DFT results

| crystal | symmetry | system | method | shortest distance between the two Al atoms [Å] |
|---|---|---|---|---|
| AlHf5N8 | Pm | short dopant–dopant distance | GGA-PBEsol | 3.672 |
| Pb5AlS2Se2Te2 | Cm | long dopant–dopant distance | r2SCAN meta-GGA | 5.779 |